DFT results

compound	symmetry	system	functional	remark	result
MnP-type NiSi	Pnma, #62	germanium–vacancy pair moving on the silicon sublattice, path: the lowest for long-range travel along one line	RPBE	not checked against measurements	migration barrier Em 1.40 eV
hexagonal GaN	-	phosphorus–vacancy pair moving on the nitrogen sublattice, path: the lowest for long-range travel, charge +1	HSE06	not checked against measurements	migration barrier Em 4.53 eV
Ni adatom on Al/Ni-terminated D513 Ni2Al3(11-20)	-	ideal, unreconstructed surface	PBEsol	the same calculation in r2SCAN missed its lab check on pure metals' adatoms; this ideal face wouldn't be stable in equilibrium	activation energy for migration along [001] 2.48 eV; Arrhenius activation energy for diffusion (formation + migration) in direction [001], stoichiometric material at 300 °C 2.80 eV; migration barrier along [001] relative to the lowest metastable state on the path 0.12 eV; migration energy perpendicular to [001] 2.68 eV; diffusion activation energy Q = E_f + Em across [001], stoichiometric crystal at 300 °C 3.00 eV
TaC	Fm3̄m, #225	cobalt diffusing by the vacancy mechanism, substitutional on the Ta site, paired with V_Ta	RPBE on r2SCAN geometries	not checked against measurements; activation energies built on it missed their lab check	migration barrier in all three dimensions 3.91 eV; energy of the highest solute–vacancy exchange transition state above the lowest-energy solute–vacancy pair 1.12 eV
fcc Rh	-	hydrogen interstitial migration, path: the lowest for long-range travel	PBEsol	-	migration barrier Em 0.48 eV
low quartz (SiO₂)	-	platinum interstitial migration, path: the lowest for long-range travel along one line, charge 0	PBEsol	not checked against measurements	migration barrier Em 0.51 eV
TiB₂	P6/mmm, #191	silicon diffusing by the vacancy mechanism, substitutional on the Ti site, paired with V_Ti	PBEsol on r2SCAN geometries	not checked against measurements; an upper bound; activation energies built on it missed their lab check	migration barrier within the (001) plane 5.00 eV; Em (3D), upper bound 9.13 eV; energy of the highest solute–vacancy exchange transition state above the lowest-energy solute–vacancy pair 0.30 eV
α-Al2O3	R-3c	Ga migration by the vacancy mechanism, path: the lowest for long-range travel, on Al's site, paired with a vacancy of Al, charge -3	r2SCAN	not checked against measurements	migration barrier Em 2.34 eV
HfO2	Pca21	Ag migration by the interstitial mechanism, path: the lowest for long-range travel along one line, charge +1	PBEsol	not checked against measurements	migration barrier Em 1.17 eV
the Al vacancy on Al-terminated D022 Al3Nb(110)	-	ideal cut, lowest-energy termination	RPBE	the same calculation in r2SCAN missed its lab check on pure metals' adatoms	activation energy for migration along [1̄10] 0.69 eV; Arrhenius activation energy for diffusion (formation + migration) in direction [1̄10], stoichiometric material at 300 °C 1.96 eV; migration energy perpendicular to [1̄10] 1.03 eV; diffusion activation energy Q = E_f + Em across [1̄10], stoichiometric crystal at 300 °C 2.30 eV
Ni adatom on the Ni/Si-terminated (100) surface of Cu3Au-type Ni₃Si	-	surface atoms displaced to the lowest-energy structure found in the as-cut cell	PBEsol	the same calculation in r2SCAN missed its lab check on pure metals' adatoms; uses lower magnetic states in which it wasn't relaxed	diffusion barrier Em 0.23 eV; E_f + Em, stoichiometric, 300 °C 1.03 eV
diffusion of the Si self-interstitial along the metastable form of the coincidence interface of C54 TiSi2(001) with N-terminated wurtzite AlN(000-1)	-	supercell of 4:9 surface unit cells, 0.1° in-plane rotation, 2.5% and 1.9% strain applied to AlN, indexed with a < b < c	RPBE	the same calculation in r2SCAN missed its lab check; an idealized interface; the defect's lowest form includes an antisite, and might come apart; the clean interface may be only metastable	migration energy barrier in the [110] direction 1.14 eV; migration activation energy in-plane, at right angles to [110] 1.14 eV; excess migration barrier over bulk for the easiest direction 1.06 eV; migration barrier in the easiest direction minus the bulk's, plus the segregation energy -1.08 eV
diffusion of the interstitial H along the Σ19 (331)[1-10] symmetric tilt grain boundary in diamond-cubic Si	-	with charge +1	r2SCAN	not checked against measurements; no finite-size charge correction	migration energy barrier in the [11̄0] direction 0.71 eV; migration energy barrier in the [116̄] direction 0.89 eV; excess migration barrier over bulk for the easiest direction 0.23 eV
MoP	P6̄m2, #187	copper diffusing by the vacancy mechanism, substitutional on the Mo site, paired with V_Mo	optB86b-vdW on r2SCAN geometries	not checked against measurements; a structure wasn't relaxed in its final electronic state; a saddle isn't fully relaxed; activation energies built on it missed their lab check	migration barrier within the (001) plane 3.75 eV; Em (3D), upper bound 4.90 eV; energy of the highest solute–vacancy exchange transition state above the lowest-energy solute–vacancy pair 0.28 eV
diffusion of the Si self-interstitial along the coincidence interface of B20 CoSi(001) with Ti-terminated TiN(111)	-	6:15 coincidence cell, rotation angle 0°, TiN strained by 1.5% and -2.4%	RPBE	the same calculation in r2SCAN missed its lab check; an idealized interface; not relaxed in its magnetic state; the interface was relaxed in a higher electronic state	migration energy barrier in the [100] direction 1.64 eV; migration energy barrier in the [010] direction 1.64 eV
diffusion of the Sc vacancy along the metastable form of the coincidence interface of Al3Sc(111) with N-terminated wurtzite AlN(000-1)	-	matched at 4:13 surface cells, rotated by 13.9°, AlN strained by 3.2% and 3.2%	RPBE	the same calculation in r2SCAN missed its lab check; an idealized interface; the clean interface may be only metastable	migration energy barrier in the [101̄] direction 1.93 eV; migration energy barrier in the [1̄21̄] direction 2.27 eV; excess migration barrier over bulk for the easiest direction -1.30 eV; migration barrier in the easiest direction minus the bulk's, plus the segregation energy -2.36 eV